Computed values

formula  symmetry  theory  result
Ir9 Ti2 Zn1  P4/mmm  r²SCAN  states at the Fermi level per eV per atom of its element (Ti 3d) 0.61; states at the Fermi level per eV per atom of its element (Ir 5d) 0.95; states at the Fermi level per eV per atom of its element (Zn 3d) 0.048
Ge1 Mn5 Si2  Amm2  r²SCAN  states at the Fermi level per eV per atom of its element (Mn 3d) 0.39; states at the Fermi level per eV per atom of its element (Ge 4s) 0.017; states at the Fermi level per eV per atom of its element (Ge 4p) 0.14; states at the Fermi level per eV per atom of its element (Si 3p) 0.14